According to DFT-r2SCAN, the nitrogen interstitial in Ti5Si (space group No. 155) has a binding energy of a single interstitial N atom of 2.53 eV, a V(host + one N atom) − V(host) of 5.2 Å3 and a Δμ_tot of the cell upon incorporation of a single N atom of 0.00 Bohr magnetons.
At the DFT-r2SCAN level, the nitrogen interstitial in monoclinic gallium(III) sulfide shows a binding energy of a single interstitial N atom of -2.38 eV, a V(host + one N atom) − V(host) of 10.5 Å3 and a Δμ_tot of the cell upon incorporation of a single N atom of 1 Bohr magnetons.
According to DFT-r2SCAN, the nitrogen interstitial in GdScO2 (space group No. 166) (remark: may include the filling of a band) has a binding energy of a single interstitial N atom of 2.44 eV.
According to DFT-r2SCAN, interstitial N in Cu7Ag (space group Pmmm) has a binding energy of a single interstitial N atom of -1.72 eV, a V(host + one N atom) − V(host) of 9.2 Å3 and a Δμ_tot of the cell upon incorporation of a single N atom of 0.00 Bohr magnetons.
At the DFT-r2SCAN level, interstitial N in Hf3C2N (space group P-3m1) shows a binding energy of a single interstitial N atom of -2.37 eV, a V(host + one N atom) − V(host) of 9.8 Å3 and a Δμ_tot of the cell upon incorporation of a single N atom of 0.00 Bohr magnetons.
At the DFT-r2SCAN level, the nitrogen interstitial in YRh4Ge6 (space group No. 121) shows a binding energy of a single interstitial N atom of -1.15 eV, a V(host + one N atom) − V(host) of 6.5 Å3 and a Δμ_tot of the cell upon incorporation of a single N atom of 0.00 Bohr magnetons.
At the DFT-r2SCAN level, interstitial N in Ti3N2 (space group R-3c) shows a binding energy of a single interstitial N atom of 2.87 eV, a V(host + one N atom) − V(host) of 2.0 Å3 and a Δμ_tot of the cell upon incorporation of a single N atom of 0.00 Bohr magnetons.
At the DFT-PBEsol level, the nitrogen interstitial in ordered FeGe0.5Si0.5 (space group No. 123) shows a binding energy of a single interstitial N atom of -1.54 eV, a V(host + one N atom) − V(host) of 9.5 Å3 and a Δμ_tot of the cell upon incorporation of a single N atom of 3.11 Bohr magnetons.